First-principles data

Calculations on fcc K with PET-OMat-S (machine-learned potential) yield a structural energy difference ΔE relative to the bcc phase of -1.64 meV per atom. Calculations on hcp Ni (P63/mmc) with CHGNet 0.3.0 (machine-learned potential) yield a structural energy difference ΔE relative to the bcc phase of -73.94 meV per atom.